Computed values

When oxygen atoms inserted at random interstitial positions in Al3Ni2 (space group P-3m1, no. 164) (3.0 for every 100 sites of the host lattice, starting from the site picked by a DFT search, stationary atoms, mean over transport directions) is calculated with r2SCAN + Kubo-Greenwood on PBEsol geometries (remark: not checked against measurements; the interstitials may not be on their most stable site; another site could change it twofold or more; many interstitials left their starting site), the residual resistivity is 49.4 μΩ cm and the residual resistivity per defect concentration is 16 μΩ cm per % of sites.
We ran B2GP-PLYP-D3(BJ)//ωB97X-D3(BJ) on gas-phase PbF homolysis to Pb and F (remark: not checked against measurements; an atom's spin-orbit lowering may be too small) and found that its bond dissociation energy at 0 K is 4.11 eV.
When the Mo interstitial in Al7GaN8 (space group Cm, no. 8) (ordered phase of the alloy) is calculated with r2SCAN meta-GGA (remark: the spin is unsure; a lower state may be missing), the local moment on the Mo atom (charge +3, in its PAW sphere) is 2.15 μB, the local moment on the Mo atom (charge +2, in its PAW sphere) is 1.45 μB, the local moment on the Mo atom (charge +1, in its PAW sphere) is 0.74 μB and the local moment on the Mo atom (charge -1, in its PAW sphere) is 0.13 μB.
When the reaction Si-H* + BuSH → Si-SBu* + H2 (BuSH = butanethiol) on Si(100) (2×1) reconstructed surface with every dimer atom capped by one H (1.18 nm² periodic slab, gas held at 10 Pa) is calculated with transition-state theory on rev-vdW-DF2//r2SCAN+rVV10 (remark: this method missed its lab check on sticking probabilities; with estimated vibrations), the log10 of the net rate per site in s⁻¹, ignoring competing reactions (150 °C) is -14.5, the log10 of the net rate per site in s⁻¹, ignoring competing reactions (250 °C) is -11.8, the log10 of the net rate per site in s⁻¹, ignoring competing reactions (350 °C) is -10.0 and the log10 of the net rate per site in s⁻¹, ignoring competing reactions (450 °C) is -8.6.
We ran r2SCAN+rVV10 on an N atom (in C4H12HfN2; bonded to 2 C and Hf; one of 2 alike) of the adsorbed product of the step N-H* + N-Hf(NMe2)3* → (N)2Hf(NMe2)2* + HNMe2 (earlier: Hf(NMe2)4 binds at N-H and loses NMe2 as HNMe2) on NH2/NH-terminated β-Si3N4(0001) with 6.0 NH2 nm⁻² and 6.0 NH nm⁻² (coverage 0.67 × 10¹⁴ cm⁻²) (remark: the product may have lower forms) and found that its shortest bond length N-C is 1.44 Å, its longest bond length N-C is 1.45 Å, its bond length N-Hf is 2.04 Å and its height above the adsorbate-free surface's top heavy atom is 2.3 Å.
We ran PBEsol ΔSCF on r2SCAN+rVV10 geometries on a surface W atom (bonded to 10 W, and to 2 C and Ru of the adsorbate; level with the adsorbate-free surface's top heavy atom) beside reacted tricarbonyl(2,3-dimethylbutadiene)ruthenium (split into C8H10O2Ru (on W) and CO (on W)) on bare W(110) (coverage 0.88 per nm²) (remark: its lab check passed, but had no case like this; other products may be lower) and found that its core-level W 4f7/2 binding energy (from the Fermi level, calibrated to one measured line) is 31.21 eV and its core-level W 4f7/2 binding-energy shift (relative to the substrate's own line) is -0.18 eV.
We ran r2SCAN ΔSCF on r2SCAN+rVV10 geometries on a C atom (in C5H16NSi, which has no bond to the surface; bonded to 3 H and Si; C-Si 1.85 Å; one of 2 alike) of reacted SiMe3(NMe2) (turned into C5H16NSi (with H from the slab, with no bond to the surface)) on (001)-oriented anatase TiO2 after surface hydroxylation (4.7 × 10¹⁴ terminal OH groups/cm²) (coverage 0.78 × 10¹⁴ cm⁻²) (remark: not checked against measurements; the real surface's full reconstruction is left out; other products may be lower) and found that its core-level C 1s binding-energy shift (relative to C bonded to 3 H and Si in gaseous SiMe3(NMe2)) is 0.62 eV, its initial-state part of the C 1s shift (relative to C bonded to 3 H and Si in gaseous SiMe3(NMe2)) is 1.62 eV and its final-state (screening) part of the C 1s shift (relative to C bonded to 3 H and Si in gaseous SiMe3(NMe2)) is -1.00 eV.
When an O atom (bonded to 2 Ga and 1 Zn; 3.58 Å from the defect) at an O vacancy holding one H (charge -1; as H on metal; the missing O was bonded to 2 In and 1 Ga; nearest metals In at 1.4 Å, In at 1.8 Å, Ga at 2.3 Å, Zn at 3.4 Å and Zn at 3.4 Å) in amorphous indium gallium zinc oxide with an atomic ratio of In:Ga:Zn = 1:3:2 is calculated with r2SCAN meta-GGA (remark: such values missed their lab check; a learned potential made the glass; metals trap two of the electrons, and in HSE06 such forms are almost never as stable as charge +1), the quadrupole coupling C_Q of ¹⁷O is 5.55 MHz and the field-gradient asymmetry η is 0.78.